HSE run on α-quartz silica, boron–boron defect pair (BSi–BSi), charge -1, spin 1/2, about C1 symmetry, nucleus: O with 1 B at 1.44 Å and 1 Si at 1.60 Å, 2.39 Å from the atom with the most spin finished: Np↑ − Np↓ in the atom's PAW sphere = 0.028 electrons
HSE run on baddeleyite-type hafnium oxide, nitrogen–nitrogen defect pair (N_i–N_i), charge -1, spin 1/2, about Ci symmetry, nucleus: O with 3 Hf at 2.06 to 2.11 Å and 1 N at 2.34 Å, 2.34 Å from the atom with the most spin, mean of 2 alike finished: Np↑ − Np↓ in the atom's PAW sphere = 0.015 electrons